{"compound": "Gd₃In₅", "space_group": "Cmcm", "method": "r2SCAN meta-GGA", "density [g/cm³]": 8.25, "energy above competing phases [meV/atom]": -20, "cohesive energy [eV/atom]": 3.60, "states at Fermi level [per eV per atom]": 0.54}